Calculated properties

## Zn3ZrS5 [Pmn21]
r2SCAN+rVV10 results
mass density: 4.08 g/cm³
signed distance to the hull of all other phases (positive above): 17 meV/atom
cohesive energy (E_coh): 4.16 eV/atom